First-principles data

| compound | space group | system | functional | remark | result |
|---|---|---|---|---|---|
| BaAg2 | P6/mmm | (11-20) face, 7.2 Å film | r²SCAN | - | density of states within about 0.2 eV of the Fermi level 0.375 states/eV per atom |
| SrRh2Ga2 | I4/mmm | - | HSE06 | - | density of states within about 0.2 eV of the Fermi level 0.222 states/eV per atom |
| CeTiGe | P4/nmm | (100) face, 10.0 Å film | LDA | - | density of states within about 0.2 eV of the Fermi level 2.914 states/eV per atom; spin polarisation near the Fermi level 45.05 %; largest spin moment on one atom 0.803 μB |
| Au2Cu | I4/mmm | (001) face, 17.2 Å film | TASK | doubtful | density of states within about 0.2 eV of the Fermi level 0.231 states/eV per atom |
| Ru2Co2CuAl5 | P4/mmm | (110) face, 4.2 Å film | HSE06 | - | density of states within about 0.2 eV of the Fermi level 0.308 states/eV per atom; spin polarisation near the Fermi level -8.40 %; largest spin moment on one atom 1.697 μB |
| Zr2Fe3Si | P63/mmc | (10-10) face, 8.5 Å film | r2SCAN+rVV10 | - | density of states within about 0.2 eV of the Fermi level 0.667 states/eV per atom; spin polarisation near the Fermi level -13.21 %; largest spin moment on one atom 2.973 μB |
| Nb2RhCo | P4/mmm | (110) face, 4.0 Å film | r²SCAN | - | density of states within about 0.2 eV of the Fermi level 1.413 states/eV per atom |
| Sc3Au2CuZn3 | P-62m | - | r²SCAN | - | density of states within about 0.2 eV of the Fermi level 0.582 states/eV per atom |
| Pd6BBi2 | Fm-3m | (111) face, 14.5 Å film | r²SCAN | doubtful | density of states within about 0.2 eV of the Fermi level 0.503 states/eV per atom |
| MnCo4Ga5 | P4/mmm | (110) surface, 5.9 Å film | LDA | - | density of states within about 0.2 eV of the Fermi level 0.930 states/eV per atom; largest spin moment on one atom 3.242 μB |
| Pd6CuAs | I4/mmm | - | HSE06 | - | density of states within about 0.2 eV of the Fermi level 0.396 states/eV per atom |
| InGeTe3 | P21/m | (010) surface, 8.5 Å film | r2SCAN+D3(BJ)+SOC | - | density of states within about 0.2 eV of the Fermi level 0.354 states/eV per atom |
| TiRh8 | - | (110)-cut slab, about 11 Å thick ({100} on the underlying cubic axes), with Pd for the outermost Rh | r²SCAN | - | density of states within about 0.2 eV of the Fermi level 1.000 states/eV per atom |
| Au3In2Bi2 | C2/m | (110) face, 12.2 Å film | GGA-PBEsol | - | density of states within about 0.2 eV of the Fermi level 0.406 states/eV per atom |
| CrFe3Sb4 | P-3m1 | (10-10) face, 10.2 Å film | GGA-PBEsol | - | density of states within about 0.2 eV of the Fermi level 1.062 states/eV per atom; spin polarisation near the Fermi level -42.34 %; largest spin moment on one atom 2.954 μB |
| PtNiCu2Al6 | Cm | (010) surface, 8.3 Å film | HSE06 | - | density of states within about 0.2 eV of the Fermi level 0.254 states/eV per atom |
| CaPtAs | P-6m2 | (11-20) face, 8.4 Å film | r2SCAN+SOC | - | density of states within about 0.2 eV of the Fermi level 0.494 states/eV per atom |
| Pt5Cu7 | C2/m | (010) face, 12.1 Å film | BEEF-vdW | - | density of states within about 0.2 eV of the Fermi level 0.599 states/eV per atom |
| Hf3S2SeTe3 | P31m | atomically thin sheet, 1 layer | LDA | - | density of states within about 0.2 eV of the Fermi level 0.231 states/eV per atom |
| La2Sb | P4/nmm | - | r2SCAN+SOC | - | density of states within about 0.2 eV of the Fermi level 1.027 states/eV per atom |
| AuAg5 | P4/mmm | - | SCAN+rVV10 | - | density of states within about 0.2 eV of the Fermi level 0.245 states/eV per atom |
| La2PtPd2 | Immm | (001) face, 4.0 Å film | r²SCAN | - | density of states within about 0.2 eV of the Fermi level 1.014 states/eV per atom |
| La3Bi2Te | P-3m1 | (11-20) face, 9.2 Å film | r²SCAN | - | density of states within about 0.2 eV of the Fermi level 0.482 states/eV per atom |
| Sc2SbSe | P-6m2 | (11-20) face, 5.9 Å film | r²SCAN | - | density of states within about 0.2 eV of the Fermi level 0.515 states/eV per atom |
| Nb3MoRu2 | Cmmm | (010) face, 13.4 Å film | HISS | - | density of states within about 0.2 eV of the Fermi level 0.473 states/eV per atom |
| Nb2CrRuN2 | P4mm | (110) face, 4.3 Å film | HSE06 | - | density of states within about 0.2 eV of the Fermi level 0.426 states/eV per atom |
| LuCuAs2 | P4/nmm | (100) face, 9.5 Å film | GGA-PBEsol | - | density of states within about 0.2 eV of the Fermi level 0.314 states/eV per atom |
| MgNi2In4 | R-3m | (10-11) face, 11.1 Å film | LDA | - | density of states within about 0.2 eV of the Fermi level 0.557 states/eV per atom |
| PdAu2Al6 | Immm | - | r2SCAN+rVV10 | - | density of states within about 0.2 eV of the Fermi level 0.311 states/eV per atom |
| CaMnRuSi2 | I-4m2 | (100) face, 7.9 Å film | HISS | - | density of states within about 0.2 eV of the Fermi level 0.337 states/eV per atom; spin polarisation near the Fermi level 2.82 %; largest spin moment on one atom 4.136 μB |
| barium iridate | P63mc | (10-10) face, 9.9 Å film | optB88-vdW | - | density of states within about 0.2 eV of the Fermi level 0.459 states/eV per atom |
| SrMg2Cu2Sn2 | R-3m | - | r²SCAN | - | density of states within about 0.2 eV of the Fermi level 0.218 states/eV per atom |